P4O3S6(0 1 1) surface (space group #11)
functional: r²SCAN+D4
specific surface energy: 0.11 J m⁻²

Fe5GeB2 (space group #140)
functional: r2SCAN meta-GGA
bulk modulus K: 196 GPa

hexagonal Mn5Si3 (space group #193)
functional: r2SCAN meta-GGA
modulus of elasticity in shear: 89 GPa
modulus of elasticity: 222 GPa

Sc4SbTe3 (space group #139)
functional: r2SCAN meta-GGA
magnetization M: 0.00 μB per atom

Fe9ZnGe2 (space group I4/mmm)
functional: r2SCAN meta-GGA
computed electronic band gap: 0.00 eV

LiCa2C3H (space group #127)
functional: HSE06 hybrid DFT
computed Eg (direct): 2.36 eV

TiV2O4 (space group Cmmm)
functional: r²SCAN+U
modulus of elasticity in shear: 81 GPa
modulus of elasticity: 200 GPa

V7Ge (space group #200)
functional: r2SCAN meta-GGA
bulk modulus K: 194 GPa

Y3CS2 (space group #71)
functional: r2SCAN meta-GGA
E_form: -1.80 eV per atom

Y2ZrN3 (space group C2/m)
functional: r2SCAN meta-GGA
E_form: -1.97 eV per atom

Bi2LaO4Cl (space group #14)
functional: r2SCAN meta-GGA
volumetric mass density: 7.36 g/cm³
ΔE vs. competing phases: -30 meV/atom
cohesive energy per atom: 4.82 eV per atom

Al2ZnSe2S2 (space group #74)
functional: G0W0 with the Wannier-Mott model (from r²SCAN)
remark: estimated for the indirect exciton, with the direct one at 3.13 eV, and with the binding by the Wannier-Mott model
computed G0W0+BSE optical gap: 3.01 eV